Task: estimate the PBEsol result for tetragonal Cd₂S₂SeZn(100) [No. 119] (film 6.1 angstroms in thickness).
Answer: surface energy σ 0.4 J m-2

Q: What does PBEsol give for the (010) surface of CoNiSi2 [Pmn21] (5.2 Å film) (remark: doubtful: it includes the strain energy of another functional's geometry)?
A: The surface energy σ is 2.8 J m-2.

Q: What does PBE give for orthorhombic titanium monosilicide(010) [No. 65] (film 6.2 angstroms in thickness) (remark: doubtful: it includes the strain energy of another functional's geometry)?
A: The surface energy σ is 1.1 J m-2.

Q: What does rigid-ion Morse (force field) give for the (010) face of baddeleyite (zirconia) (film 5.2 angstroms in thickness)?
A: The surface energy σ is 3.8 J m-2.
Experiment gives ZrO2 (monoclinic, P21/c) a mean surface energy of 2.9 J/m² (surface enthalpy, hydrated surface, averaged over facets, calorimetry on nanoparticles).